- reaction Zr(CH3CH(CH2)CH3)F3* → Zr(CH3C(CH2)CH3)F3* + H* on Al-terminated D023-ZrAl3(110): harmonic transition-state theory on RPBE//rev-vdW-DF2 (remark: the barrier may be too low, as DFT didn't follow the whole path) log10 of the forward rate constant in s⁻¹ (200 °C) 10.1, log10 of the forward rate constant in s⁻¹ (300 °C) 10.7, log10 of the forward rate constant in s⁻¹ (400 °C) 11.1, log10 of the backward rate constant in s⁻¹ (300 °C, per site at unit coverages) 10.3
- zircon-type ZrSiO4, H_{i}-V_{O}, charge -2, spin 1/2, about C1 symmetry, nucleus: Si with 4 O at 1.59 to 1.64 Å, 3.23 Å from the atom with the most spin: PBEsol on HSE06 geometries (remark: the isotropic part lacks core polarization) isotropic ²⁹Si hyperfine coupling a -10.2 MHz, axial ²⁹Si hyperfine coupling b (A∥ = a + 2b) -0.88 MHz
- pre-reaction complex of the gas-phase ligand exchange BBr(CH2CH3)2 + Zn(C2H5)2 → B(CH2CH3)3 + Zn(C2H5)Br, singlet: PW6B95-D3(BJ)//ωB97X-D3(BJ) (remark: not checked against measurements) enthalpy at 298 K relative to the separated reactants -25.9 kJ/mol
- α-quartz SiO2 (P3221, #154), Cu_{i}-Sn_{Si}, charge 0, spin 1/2, about C1 symmetry, nucleus: Sn with 4 O at 1.96 to 2.11 Å, part of the defect and with the most spin: HSE06 (remark: this charge is never the stable one; the isotropic part lacks core polarization) isotropic ¹¹⁹Sn hyperfine coupling a -15468 MHz, axial ¹¹⁹Sn hyperfine coupling b (A∥ = a + 2b) -208 MHz
- amorphous oxide with a metal composition of In:Ga:Zn = 3:2:1, O atom (neighbours Ga at 1.90 Å (which has 4 O), In at 2.28 Å (5 O), In at 2.34 Å (6 O), In at 2.35 Å (5 O); 2.48 Å from the defect) at an O vacancy (charge 0; the missing O was bonded to 4 In; nearest metals In at 1.7 Å, In at 2.1 Å, In at 2.1 Å, In at 2.3 Å and Ga at 3.3 Å): r2SCAN (remark: not checked against measurements; a learned potential made the glass; with the core hole its sign may differ) initial-state O 1s binding-energy shift (relative to its element's mean in the defect-free film) 0.16 eV, initial-state O 1s binding-energy shift (relative to the same atom without the defect) 0.60 eV
- Al–N bond cleavage in AlF2(H2O)-NHAl(OH)2(H2O) (a cluster model of AlN) by HCl in aqueous solution, 3 further explicit waters, etchant at 1 mol/L, its parts already together, a path on which the metal first binds the new group: ωB97M-V/SMD//B3LYP-D4 (remark: this method missed its lab check; includes the metal's uptake of water; the metal may hold too few waters; forms with a further bridge, which can be much lower, were left out) electronic energy of the reactant complex relative to the separated reactants -119.0 kJ/mol, electronic energy of the first transition state relative to the separated reactants (Al-Cl forms and H transfer) -76.4 kJ/mol, electronic energy of the intermediate relative to the separated reactants (with the bond whole and a new group other than water on the metal) -116.0 kJ/mol, electronic energy of the second transition state relative to the separated reactants (Al-N breaks) -34.8 kJ/mol, electronic energy of the product complex relative to the separated reactants -161.6 kJ/mol
- InGaZnO4 (amorphous, low density, 4.75 g/cm³), O atom (neighbours Ga at 1.83 Å (which has 4 O), Ga at 1.87 Å (4 O), In at 2.36 Å (6 O)), defect-free, quenched sample 8, rearranged to a lower form, 1 eV broadening, energy scale calibrated to ZnO's measured peak: LAK with a full core hole on r2SCAN geometries (remark: not checked against measurements; a learned potential made the glass) peak cross-section of the O K-edge absorption (1st of 2 peaks) 1.02 Mb, peak cross-section of the O K-edge absorption (2nd of 2 peaks) 0.61 Mb
- Nb ad-cluster of 4 atoms on Pt(111), lowest form found, unreacted with the surface: r2SCAN+rVV10 (remark: this method missed its lab check; the program warned about an electronic state) binding energy per atom against isolated adatoms (positive if bound) -0.47 eV, energy to detach one atom as an isolated adatom -0.44 eV, energy per atom relative to the bulk metal 0.23 eV, binding energy per atom against free atoms (positive if bound) 6.53 eV, energy to split into adsorbed clusters of 2 and 2 atoms -0.01 eV
- bare Cu2O(111) surface, C atom (bonded to 3 H and C) of intact adsorbed acetic acid, coverage 0.81 per nm²: PBEsol ΔSCF on r2SCAN+rVV10 geometries (remark: its lab check passed, but had no case like this; another termination may be more stable; the surface is metastable, as it has a lower form; includes a rearrangement of the slab; less sure, as electrons probably drifted into a level that the hole pulls down) core-level C 1s binding energy (from the vacuum level of the adsorbate-free surface, calibrated to one measured line) 291.08 eV
- CoSi2 (Fm-3m, #225), F_{i}, most stable site, F next to 2 Si, host Co displaced off the lattice sites, F taken from HF with release of H2: r2SCAN (remark: not checked against measurements) solution energy (without zero-point energy) 2.10 eV, solution energy (with zero-point energy) 2.03 eV
- amorphous Si2N2O, reaction Si-N + HCl → Si-Cl + H-N of one molecule with one Si-N bond, at one 1.76 Å bond picked as typical, with the attacked Si bonded to 1 O and 3 N, and the leaving N to 3 Si at angles of 134° and 139° to the bond, with the molecule beside it, before it reacts: r2SCAN+rVV10 (remark: a learned potential made the glass) Bader charge of the attacked Si 3.08 e, Bader charge of the leaving N -2.23 e, Bader charge of the molecule's Cl -0.67 e, Bader charge of the transferred H 0.56 e
- AlMe2(OiPr) adsorbed on a free monolayer of WS2, coverage 0.72 per nm², intact: r2SCAN+rVV10 shortest bond from adsorbate Al to surface S 2.88 Å